DFT results

Formula  System  Functional  Remark  log₁₀[P/(mol m⁻¹ s⁻¹ Pa⁻¹)] (that cell, dilute gas, 25 °C)  log₁₀[P/(mol m⁻¹ s⁻¹ Pa⁻¹)] (that cell, dilute gas, 200 °C)  log₁₀[P/(mol m⁻¹ s⁻¹ Pa⁻¹)] (that cell, dilute gas, 400 °C)  log₁₀[P/(mol m⁻¹ s⁻¹ Pa⁻¹)] (that cell, dilute gas, 900 °C)
a-SiO2  one triplet O2 molecule, at one cell's bottleneck, in a ring of 9 Si and 9 O atoms, centred 2.66 Å from the nearest atom of the undisturbed glass, closest contact O to O 2.73 Å  transition-state theory on r²SCAN+rVV10  not checked against measurements; a learned potential made the glass; the search can miss sites where the gas takes an electron or reacts; uncertain by an order of magnitude or more  -13.3  -13.6  -13.7  -13.7